First-principles data

amorphous Ge14Te86
functional: r²SCAN+rVV10
remark: a learned potential made the glass; the Young's modulus and mean coordination missed their lab checks
mean bond length: 2.750 Å

non-crystalline Te90As10
functional: r²SCAN+rVV10
mean bond length: 2.772 Å